DFT results

Calculations on N interstitial migration in fluorite calcium fluoride (path: the lowest for long-range travel, charge -1) with PBEsol (remark: a rival form or path lies close; not checked against measurements) yield a pressure derivative of the migration barrier, dE_m/dP of 5.7 Å³.